Computed values

compound, space group, theory, elastic tensor component C13 [GPa], elastic tensor component C33 [GPa], elastic tensor component C44 [GPa], ν (Hill average), polycrystalline longitudinal sound velocity [km/s], polycrystalline transverse sound velocity [km/s]
BaCuBi, P-6m2, PBEsol, 19.60, 68.65, 23.26, 0.255, 3.214, 1.844